Calculated properties

crystal & symmetry & case & method & 50% quantile of the κ_L-weighted phonon frequency distribution [cm^-1] & 90% quantile of the κ_L-weighted phonon frequency distribution [cm^-1] \\
\hline
grattarolaite (Fe3O3(PO4)) & R3m & at 600 K & r2SCAN+U & 76 & 262 \\